Computed values

When germanium dioxide (#141) is calculated with the study of doping limits (r2SCAN, against HSE06's band edges), the p-type doping limit above the valence-band top is 1.44 eV and the n-type doping limit below the conduction-band bottom is -0.81 eV.
When CdPd7BrF15 (#146) is calculated with r2SCAN0 (remark: the magnetic order is undecided), the largest atomic moment is 1.51 μB, the magnetisation is 0.07 T and the lead of parallel spins over the best other order is -28 meV per magnetic atom.
We ran r2SCAN on Li2Pt2Ti2O9 (#165) and found that its shear modulus is 66 GPa and its Young's modulus is 169 GPa.
We ran r2SCAN+rVV10 on Ag2CdGeTe4 (I-4) and found that its shear modulus is 14 GPa and its Young's modulus is 37 GPa.
When NbSi (#62) is calculated with r2SCAN, the bulk modulus is 197 GPa.
When Nb2WSe2S4 (Cm) is calculated with optB86b-vdW, the formation energy is -0.95 eV per atom.
When Li3Pr2(BO3)3 (#14) is calculated with r2SCAN, the bulk modulus is 108 GPa.
When ZnGaON (R3m) is calculated with r2SCAN+rVV10, the volume is 11.5 Å³ per atom.